LaYFe2CSi2 (Cm, No. 8) by PET-OMat-S (machine-learned potential) → volume per atom 16.5 A^3/atom
MgCdSSe (Cm, No. 8), (010) surface, film 10.4 angstroms in thickness by HISS → calculated energy band gap 3.53 eV
Y2Co3ZnGe4 (C222, No. 21), Lu dopant on an Y site (Lu(Y)), 1 out of 6 by DFT-r2SCAN → energy of substitution 0.37 eV
Sc3InAl2N6 (Pmmm, No. 47), Si dopant on an Al site (Si(Al)), 1 out of 8 by DFT-PBEsol → energy of substitution 1.69 eV
cesium tetrafluoroantimonate(III) (C2, No. 5), (100) surface, film 15.1 angstroms in thickness by DFT-r2SCAN → EA 2.19 eV
ScTiNi (Pnma, No. 62), (001) surface, film 7.3 angstroms in thickness by PET-OMat-S (machine-learned potential) → surface energy σ 1.58 J m-2
In6P2As3Sb (P1, No. 1), neutral antisite Sb on the As sublattice (Sb(As)) (site 1 of 3), 24-atom cell, μi = μi(pure element) by DFT-HSE06 → ΔEf 0.50 eV
TiTaCu2Ge4 (P4mm, No. 99), neutral Ge-site vacancy (V(Ge)) (next to 4 Ge, 2 Ta and 2 Ti), supercell size: 32 atoms by r²SCAN+D3(BJ)-ATM+SOC → density of states within about 0.4 eV of the Fermi energy 0.329 states/eV per atom
RhPt2Sn4 (R-3m, No. 166), (10-11) surface, film 3.6 angstroms in thickness by DFT-PBEsol (remark: doubtful: the k-mesh, or the interpolation on it, may be too coarse) → work function 4.41 eV
BaCa2P2 (P-3m1), (10-11) surface, 7.2 Å film by HISS → calculated minimum direct band gap 2.501 eV
IrPTe (Pca21) by PET-OMAD-S (machine-learned potential) → volume per atom 18.4 A^3/atom
Mn4Al3, film, in (001) orientation,, approx. thickness: 10 Å, orientation: {100} (parent cubic basis), substitution: In for outermost Al by TASK → density of states within about 0.2 eV of the Fermi energy 0.545 states/eV per atom, spin polarization near the Fermi level -26.59 %, maximum local spin moment 3.427 μ_B
NbWSi3C5 (P3m1, No. 156), P dopant on a C site (P(C)) (site 4 of 5), 1 out of 20 by HSE12 → density of states within about 0.4 eV of the Fermi energy 0.227 states/eV per atom
Ag2ZnIn (I4/mmm, No. 139), Cu dopant on an Ag site (Cu(Ag)), 1 out of 16 by DFT-HSE06 → density of states within about 0.4 eV of the Fermi energy 0.237 states/eV per atom
SrLaCa2Au4Ga4 (C2/m, No. 12) by SOGGA (remark: doubtful: it includes the strain energy of another functional's geometry) → enthalpy of mixing ΔH_mix from the P-3m1 end members SrCaAu2Ga2 and LaCaAu2Ga2 6.130 meV atom⁻¹
TaH2, (111) film, about 10 Å thick by MS-B86bl → work function 3.90 eV
Nb2Te3Se3 (Pm, No. 6) by DFT (LDA) → calculated energy band gap 0.00 eV
SrCu2Se2 (P-3m1, No. 164), (11-20) surface, film 10.3 angstroms in thickness by WC → ionization energy 3.72 eV
YbNi4P2 (P42/mnm, No. 136) by DFT-PBEsol → density of states within about 0.4 eV of the Fermi energy 1.768 states/eV per atom
Hf2RuRh (P4/mmm, No. 123), (110) surface, film 4.5 angstroms in thickness by DFT-HSE06 (remark: doubtful: it includes the strain energy of another functional's geometry) → surface energy σ 1.92 J m-2
Mg6VZnO8 (P4/mmm, No. 123) by HSEsol (remark: doubtful) → calculated largest spacing between adjacent energy levels near the Fermi level 1.705 eV
YScAu2Ga2 (P-3m1, No. 164) by r²SCAN+SOC → formation energy from the elements -0.90 eV atom⁻¹
Ba2SrPd (Immm, No. 71), (010) surface, film 12.1 angstroms in thickness by rev-vdW-DF2 → work function 2.31 eV
YPd2Au8, film, in (100) orientation,, approximately 7 Å thick, indexed in the ordered unit cell, with Ag on the outermost Au sites by HISS → calculated energy band gap 0.00 eV